DFT results

| crystal | space group | system | method | remark | surface energy [J/m2] | measured |
|---|---|---|---|---|---|---|
| In₂TeS₄ | P4₂/mcm, No. 132 | (112) facet | DFT (r2SCAN) | - | 0.37 | - |
| ordered ZrI₁.₅Br₀.₅ | Pmn2₁, No. 31 | (013) facet | DFT (r2SCAN) | - | 0.13 | - |
| LiRh₂Bi | Fm3̄m, No. 225 | (111) facet | DFT (r2SCAN) | - | 1.04 | - |
| Al₂Te₂Se | Cc, No. 9 | (201) facet | r2SCAN+rVV10 | - | 0.50 | - |
| α-sodium molybdate | - | (100) facet | DFT (r2SCAN) | may be polar | 1.38 | - |
| indium arsenide (InAs) | - | (331) facet | DFT (r2SCAN) | - | 0.77 | InAs (F-43m): surface energy 0.43 J/m² (single crystal, (110) face, indentation) |
| Zr3TiCu2 | P4mm | (110) surface | DFT (r2SCAN) | - | 1.88 | - |
| TiWC₂ | R3̄m, No. 166 | (101̄4) facet | DFT (r2SCAN) | - | 1.49 | - |
| Ca₂Ni₁₆Ga | R3m, No. 160 | (011̄1) facet | DFT (r2SCAN) | - | 1.90 | - |
| CaMg₂P₂ | P3̄m1, No. 164 | (202̄1) facet | DFT (r2SCAN) | - | 0.89 | - |
| Ti3Cu4 | I4/mmm | (112) surface | DFT (r2SCAN) | - | 2.04 | - |
| Zr6Pd7Al16 | Fm-3m | (211) surface | DFT (r2SCAN) | - | 1.85 | - |
| HgPdP₂O₇ | C2/c, No. 15 | (201̄) facet | DFT (r2SCAN) | - | 0.60 | - |
| chrome carbide (Cr₃C₂) | Cmcm, No. 63 | (011) facet | DFT (r2SCAN) | - | 1.98 | - |
| CaThMn₄Ge₄ | Cmmm, No. 65 | (100) facet | DFT (r2SCAN) | - | 1.21 | - |
| Sc₄AuGa₃ | Pm, No. 6 | (001) facet | r2SCAN+rVV10 | - | 1.26 | - |